AlFe₃ [No. 225] was studied in r²SCAN, where its V/N equals 12.1 Å³ per atom.